DFT results

[r2SCAN-D4//ωB97X-D3(BJ)] gas-phase dissociation GaCpMe → GaMe + Cp (remark: not checked against measurements): bond dissociation energy at 0 K = 1.36 eV
[CCSD(T)//ωB97X-D3(BJ)] the gas-phase dissociation Ga(allyl)Me2 → Ga(allyl)Me + CH3 (remark: not checked against measurements): bond dissociation energy at 0 K = 3.22 eV
[r2SCAN-D4//ωB97X-D3(BJ)] gas-phase dissociation B(tBu)Cl2 → BCl2 + tBu (remark: not checked against measurements): bond dissociation energy at 0 K = 3.66 eV
[ωB97M-V//ωB97X-D3(BJ)] gas-phase dissociation MoCp(CO)3 → Mo(CO)3 + Cp (remark: not checked against measurements): bond dissociation energy at 0 K = 4.05 eV